Within DFT (r2SCAN), the (111) surface of Hf3ZrGa2 (Fmm2) (ending in Hf over Ga, Hf and Hf and, on the other side, ending in Zr over Ga) is found to have a mean surface energy γ of 1.93 J/m2 and a mean tensile surface stress averaged over in-plane directions of 2.1 N/m.

The (001) surface of Ca2ZnAl3 (Cm) (terminated by CaAl over Al and, on the other side, terminated by Ca over Zn) was studied in DFT (r2SCAN), where its mean surface energy γ equals 0.74 J/m2 and its mean tensile surface stress averaged over in-plane directions equals 0.0 N/m.

Within r²SCAN+rVV10, the (11-3) surface of ordered Mg0.5Zn0.5Se (Cm) (terminated by MgZnSe2 over MgZnSe2) is found to have a mean surface energy γ of 0.58 J/m2 and a mean tensile surface stress averaged over in-plane directions of 0.2 N/m.

Within r²SCAN+rVV10, the (001) surface of BiSn3Se6 (P2_1/m) (terminated by Se over Sn and, on the other side, terminated by SnSe over SnSe2) is found to have a mean surface energy γ of 0.27 J/m2 and a mean tensile surface stress averaged over in-plane directions of 0.4 N/m.

The (100) surface of antiperovskite Sc3InC (terminated by ScIn over Sc2C and, on the other side, terminated by Sc2C over ScIn) was studied in DFT (r2SCAN), where its mean surface energy γ equals 1.58 J/m2 and its mean tensile surface stress averaged over in-plane directions equals 0.9 N/m.

The (01-15) surface of Bi2Ge3Te6 (R3m) (terminated by Ge over Te, Te, Bi and Te and, on the other side, terminated by Ge over Te, Te, Bi and Ge) was studied in r²SCAN+rVV10, where its mean surface energy γ equals 0.42 J/m2 and its mean tensile surface stress averaged over in-plane directions equals 0.6 N/m.

The (10-10) surface of BaPdAs (P-6m2) (ending in Pd over As and, on the other side, ending in Ba over As) was studied in r²SCAN+rVV10, where its mean surface energy γ equals 1.12 J/m2 and its mean tensile surface stress averaged over in-plane directions equals 0.3 N/m.

The (001) surface of HfNbCoSi2 (C2/m) (terminated by Hf over Co and, on the other side, terminated by Si over Nb) was studied in DFT (r2SCAN), where its mean surface energy γ equals 2.28 J/m2 and its mean tensile surface stress averaged over in-plane directions equals 2.7 N/m.

The (10-10) surface of YbZn2As2 (P-3m1) (terminated by ZnAs over ZnAs and, on the other side, terminated by Yb over ZnAs) was studied in DFT (r2SCAN), where its mean surface energy γ equals 1.00 J/m2 and its mean tensile surface stress averaged over in-plane directions equals 0.9 N/m.

The (031) surface of Y3Ge5 (Fdd2) (terminated by Ge over Ge and 3 Y and, on the other side, terminated by Ge over Ge and Ge) was studied in DFT (r2SCAN), where its mean surface energy γ equals 0.87 J/m2 and its mean tensile surface stress averaged over in-plane directions equals 1.2 N/m.

The (10-10) surface of Ba3CaIr2O9 (P-3m1) (terminated by half a plane of BaCaO over 2 O) was studied in DFT (r2SCAN), where its mean surface energy γ equals 1.28 J/m2 and its mean tensile surface stress averaged over in-plane directions equals 0.8 N/m.

The (100) surface of YCu4Al8 (I4/mmm) (ending in half a plane of Al over Al and 4 Cu and, on the other side, ending in half a plane of Al over YAl4) was studied in DFT (r2SCAN), where its mean surface energy γ equals 1.18 J/m2 and its mean tensile surface stress averaged over in-plane directions equals 2.4 N/m.